DFT results

monoclinic Ag₆Pd₂Pt (space group C2/m), substitutional Au impurity at the Ag site (Au_Ag) (next to 8 Ag, 1 Pd and 3 Pt), 8.33% Au doping
functional: r²SCAN
lattice constant a: 8.974 Å
lattice constant b: 4.063 Å
lattice constant c: 8.535 Å
mean distance from the doped site to its 12 nearest neighbours: 2.863 Å
change in volume per atom: 0.133 %

orthorhombic NiZrSi (space group Imm2)
functional: r²SCAN
lattice constant a: 3.933 Å
lattice constant b: 6.657 Å
lattice constant c: 6.872 Å

RaHfO3 (space group Pm-3m), Sr substituting for Ra, 1 in 8
functional: r²SCAN
lattice constant a: 4.193 Å
mean distance from the doped site to its 12 nearest neighbours: 2.923 Å
change in volume per atom: -0.900 %

rhombohedral CuGeAsTe (space group R3m)
functional: r²SCAN
lattice constant a: 4.112 Å
lattice constant c: 20.12 Å

hexagonal Rh₃TbB₂ (space group P6/mmm), substitutional C impurity at the B site (C_B), sublattice concentration 1/12
functional: PBEsol
lattice constant a: 5.347 Å
lattice constant c: 3.102 Å
mean distance from the doped site to its 6 nearest neighbours: 2.132 Å
change in volume per atom: -0.251 %

rhombohedral AlZn₂Pt₄La (space group R3̄m)
functional: r²SCAN
lattice constant a: 4.294 Å
lattice constant c: 26.27 Å
density: 12.79 g/cm³
mean distance to the nearest neighbour: 2.610 Å
shortest distance between two atoms: 2.484 Å

Ge4SeTe3 (space group Cm), P substituting for Se, 1 in 4
functional: r²SCAN
lattice constant a: 7.705 Å
lattice constant b: 4.066 Å
lattice constant c: 13.89 Å
mean distance from the doped site to its 6 nearest neighbours: 2.750 Å
change in volume per atom: -1.938 %

orthorhombic Mo₃Hf (space group Immm)
functional: r²SCAN
lattice constant a: 3.229 Å
lattice constant b: 4.549 Å
lattice constant c: 9.125 Å
density: 11.55 g/cm³
mean distance to the nearest neighbour: 2.733 Å
mean distance from Hf to its 14 nearest neighbours: 2.981 Å

trigonal Cd₇MgO₈ (space group P3m1), substitutional Cu impurity at the Cd site (Cu_Cd) (site 1 of 3), 7.14% Cu doping
functional: r²SCAN
lattice constant a: 7.140 Å
lattice constant c: 5.551 Å
mean distance from the doped site to its 4 nearest neighbours: 1.972 Å
change in volume per atom: -2.014 %

MoGa5 (space group C2/c)
functional: r²SCAN
lattice constant a: 8.803 Å
lattice constant b: 5.089 Å
lattice constant c: 8.953 Å

rhombohedral Ni₄Pt₃ (space group R3m), substitutional Pd impurity at the Ni site (Pd_Ni) (site 2 of 4), 25% Pd doping
functional: PBEsol
lattice constant a: 2.685 Å
lattice constant c: 44.63 Å
mean distance from the doped site to its 12 nearest neighbours: 2.692 Å
change in volume per atom: 4.173 %

tetragonal Co₈V (space group I4/mmm)
functional: r²SCAN
remark: doubtful
lattice constant a: 7.495 Å
lattice constant c: 3.536 Å

tetragonal AgAuMn (space group I4mm)
functional: r²SCAN
lattice constant a: 3.376 Å
lattice constant c: 8.801 Å
density: 11.91 g/cm³
mean distance to the nearest neighbour: 2.769 Å
shortest distance between two atoms: 2.750 Å

rhombohedral Sc₈CN₃S₃ (space group R3̄m)
functional: r²SCAN
lattice constant a: 6.709 Å
lattice constant c: 17.37 Å

cubic HfK₂PoO₆ (space group Fm3̄m), substitutional Zr impurity at the Hf site (Zr_Hf), sublattice concentration 1/4
functional: r²SCAN
lattice constant a: 8.216 Å
mean distance from the doped site to its 6 nearest neighbours: 2.079 Å
change in volume per atom: 0.280 %

cubic Ga₂IrCr (space group Fm3̄m)
functional: PBEsol
lattice constant a: 6.027 Å